When Y2Co3Ge (space group P63/mmc) is calculated with HSE06, the calculated electronic band gap is 0.00 eV.

When AgMgCl$_3$ (space group R-3) is calculated with PET-MAD-S 1.6 (machine-learned potential), the heat of formation is -1.54 eV atom⁻¹.

We ran r²SCAN on neutral V$_\text{Si}$ (site 3 of 3) in Nb$_3$Ti$_3$Si$_4$ (space group Amm2) (30 atoms per supercell) and found that its average outward breathing displacement of the defect's nearest neighbours is 0.005 angstrom and its displacement d$_{max}$ of the most displaced host atom is 0.110 angstrom.

We ran r²SCAN on a neutral Ti-on-Mo antisite in TiMoMn4 (space group F-43m) (24-atom cell) and found that its average outward breathing displacement of the defect's nearest neighbours is -0.001 angstrom and its displacement d$_{max}$ of the most displaced host atom is 0.012 angstrom.

We ran PBEsol on a (101)-cut slab of InZn$_2$Hf$_3$ (film thickness ca. 12 Å, Miller indices {301} referred to the underlying tetragonal lattice) and found that its a-axis length is 3.008 angstrom, its b is 12.60 angstrom, its mean nearest-neighbor separation is 2.843 angstrom and its thickness between the outermost atoms is 10.48 angstrom.

When neutral V$_\text{Ni}$ (next to 2 Mo and 10 Ni) in Ni$_8$Mo (space group I4/mmm) (27-site supercell, μ_Mo at the Mo-rich limit) is calculated with MACE-MPA-0 (machine-learned potential), the defect formation energy is 1.60 eV.

When the (11-20) facet of VInCsCl$_6$ (space group P312) (slab thickness = 6.5 Å) is calculated with PBEsol (remark: not the ground state), the ionization energy is 4.45 eV.

When neutral Ga$_\text{Mg}$ in Ga$_3$Ru$_2$Mg$_3$ (space group P-62m) (24 atoms per supercell) is calculated with r²SCAN, the D(E) averaged from about 0.4 eV below to about 0.4 eV above E$_F$ is 0.459 states/eV per atom.

We ran HSE06 on ZnMg$_2$BN$_3$ (space group P6$_3$/mmc) and found that its calculated largest gap near E$_F$ is 2.092 eV and its calculated highest occupied to lowest unoccupied eigenvalue gap is 2.092 eV.

We ran HSEsol on KNbO3 (space group Amm2) and found that its calculated electronic band gap is 3.51 eV.

We ran BLYP on the (11-20) surface of RbTlS (space group P3m1) (10.7 Å film) (remark: doubtful: it includes the strain energy of another functional's geometry) and found that its surface formation energy is 0.13 J m-2.

When a 2D sheet of Mo$_2$S$_3$Te (space group Pmc2$_1$) (layer count 1) is calculated with sX-LDA, the calculated smallest valence-to-conduction band gap at the same k-point is 1.672 eV.

When InZn$_7$Ca$_2$ (space group C222) is calculated with r²SCAN, the a-axis length is 6.026 angstrom, the b is 6.033 angstrom and the cell parameter along the c axis is 10.71 angstrom.

We ran LDA on the (110) facet of Sc$_4$Y (space group I4/m) (slab thickness = 20.7 Å) and found that its D(E) averaged from about 0.2 eV below to about 0.2 eV above E$_F$ is 1.998 states/eV per atom.

When the (10-10) facet of BiSn$_2$Cu$_3$ (space group P6$_3$/mmc) (slab thickness = 10.9 Å) is calculated with HISS (remark: doubtful), the D(E) averaged from about 0.2 eV below to about 0.2 eV above E$_F$ is 0.295 states/eV per atom.

When neutral V$_\text{Zr}$ (next to 2 In and 10 Zr) in InZr$_7$ (space group Fm-3m) (32 atoms per supercell) is calculated with r²SCAN, the D(E) averaged from about 0.4 eV below to about 0.4 eV above E$_F$ is 1.292 states/eV per atom.

We ran MS2 on neutral V$_\text{Ca}$ in scheelite-type calcium selenate (supercell size: 24 atoms, reference: pure elements) (remark: doubtful: it includes the strain energy of another functional's geometry) and found that its defect formation energy is 11.48 eV.

We ran r2SCAN+rVV10 on Mn substituting for Cr in TiCr2 (space group Fd-3m) (1 in 16) and found that its substitutional energy is -0.36 eV.

When YAlSn2 (space group P4/mmm) is calculated with TM, the D(E) averaged from about 0.4 eV below to about 0.4 eV above E$_F$ is 0.471 states/eV per atom.

We ran HSE06 on Pt$_\text{Sn}$ in TiSn$_2$O$_4$ (space group P4$_2$/mbc) (substitution level 1/8) and found that its calculated highest occupied to lowest unoccupied eigenvalue gap is 1.293 eV.

We ran LDA on neutral V$_\text{Y}$ (next to 12 Mg and 4 Y) in Y$_3$Mg$_8$Ca (space group P3m1) (supercell size: 36 atoms, reference: pure elements) (remark: doubtful: it includes the strain energy of another functional's geometry) and found that its defect formation energy is 1.91 eV.

When the (001) surface of CuSnBiSe3 (space group P21/m) (8.8 Å film) is calculated with r²SCAN, the ionization energy is 4.66 eV.

We ran rev-vdW-DF2 on a 2D sheet of Ga$_2$In$_2$S$_3$Se (space group Cm) (layer count 1) and found that its heat of formation is -0.56 eV atom⁻¹.

When neutral Ni$_\text{Pt}$ (site 2 of 2) in Ni$_{12}$Pt$_2$FeMn (space group P4/mmm) (supercell size: 32 atoms, reference: pure elements) is calculated with SOGGA11 (remark: doubtful: it includes the strain energy of another functional's geometry), the defect formation energy is -0.07 eV.

We ran HSE06 on the (11-20) facet of ZnMgLi$_2$N$_2$ (space group R3m) (slab thickness = 3.5 Å) and found that its calculated smallest valence-to-conduction band gap at the same k-point is 1.656 eV.

When the (111) surface of Co3Ni (space group Pm-3m) (4.0 Å film) is calculated with HSE06 (remark: doubtful: the cells may be in different spin or electronic states, so their differences needn't come from the stated change), the electron work function is 4.40 eV.

We ran SOGGA on a neutral H interstitial in Hf3Zr3NiSb2 (space group P31m) (27-atom cell, from the pure elements) (remark: doubtful: it includes the strain energy of another functional's geometry) and found that its defect formation energy is -0.75 eV.

When neutral V$_\text{Ru}$ (14-fold site) in Ru$_3$NbSi$_2$ (space group P4/mmm) (24 atoms per supercell) is calculated with LDA, the D(E) averaged from about 0.4 eV below to about 0.4 eV above E$_F$ is 0.540 states/eV per atom.

We ran v2-sregTM on the (110) facet of GaPdZr$_2$ (space group P4/mmm) (slab thickness = 6.4 Å) and found that its electron work function is 3.99 eV.

When neutral Zr$_\text{i}$ in Pd$_5$ZrAs (space group P4/mmm) (28 atoms per supercell) is calculated with r2SCAN+rVV10, the D(E) averaged from about 0.4 eV below to about 0.4 eV above E$_F$ is 0.461 states/eV per atom.

When neutral Mg$_\text{Zn}$ (site 3 of 3) in Zn$_3$HgMgTe$_5$ (space group Cm) (supercell size: 30 atoms, reference: pure elements) is calculated with AM05 (remark: doubtful: it includes the strain energy of another functional's geometry), the defect formation energy is -0.79 eV.

We ran HSE06 on Fe$_3$Si$_4$ (space group C2/m) and found that its D(E) averaged from about 0.2 eV below to about 0.2 eV above E$_F$ is 0.199 states/eV per atom, its spin polarization near E$_F$ is 22.85 % and its maximum atom-resolved spin moment is 2.383 Bohr magnetons.